formula, space group, system, functional, remark, formation energy E_f [eV]
HfPdNiAl, "P-6m2, No. 187", "point defect Ni_Pd⁰, 32-atom cell, from the pure elements", DFT (PBEsol), -, 0.37
KNa₂Au₃As₂, "R-3m, No. 166", "point defect V_As⁰, 32-atom cell, from the pure elements", DFT (PBEsol), -, 1.74
MgAgSn, "I4/mmm, No. 139", "point defect Bᵢ⁰, 30-atom cell, from the pure elements", r2SCAN+SOC, doubtful: it includes the strain energy of another functional's geometry, 2.36
Mg3VO4, Pm-3m, "neutral O vacancy (next to 6 Mg), 32-atom cell, from the pure elements", DFT (r2SCAN), -, 7.44